Calculated properties

LDA run on PtTe, (101) film, about 14 Å thick, with Se for the outermost Te finished: calculated band gap = 0.0 eV
GGA-PBEsol run on Zr3NbN4 (11-20) (space group R-3m), film thickness 6.4 Å finished: density of states within about 0.2 eV of the Fermi level = 0.488 states/eV per atom